Calculated properties

With transition-state theory on optB88-vdW//r2SCAN+rVV10 (no better than guessing on published processes), we obtain for the initial uptake of pentakis(dimethylamido)tantalum after the inhibitor (dimethylamino)trimethylsilane (100 Pa; a full layer wherever it stays) on clean copper (111) versus OH-terminated amorphous SiO2 (4.1 OH/nm²) (precursor at 10 Pa) (remark: r2SCAN+rVV10 missed its lab check on sticking probabilities; first steps on ideal surfaces, not a film's selectivity; one patch of a glass that a learned potential made; the slab has a lower form; this approach missed its lab check on selectivity; uptake on Cu(111) may be too high; uptake on SiO2 may be too high) a base-10 logarithm of the uptake rate on Cu(111) relative to SiO2 at 150 °C of 37.5 and a base-10 logarithm of the uptake rate on Cu(111) relative to SiO2 at 250 °C of 31.9.